Simulation summary

HSE06 at r²SCAN's lattice gives a nearest-neighbor Ti_Si–P_Si pair in beta-Si3N4 (charge state -2, C1 symmetry) a shortest P–N bond length at the defect of 1.660 Å.